{"formula": "Mo6 Nb3 Ta1 W2", "sg": "Immm, No. 71", "case": "at a pressure of 9 GPa", "xc": "SOGGA", "electronic DOS in a window of about ±0.4 eV centered on the Fermi energy [states/eV per atom]": 0.500}
{"formula": "C18H8N4Te2", "sg": "C2/m, No. 12", "case": "(001) biaxial strain, ε_∥ = +2%, ε_⊥ = 0", "xc": "HSE06+D3(BJ)", "electronic DOS in a window of about ±0.4 eV centered on the Fermi energy [states/eV per atom]": 0.069}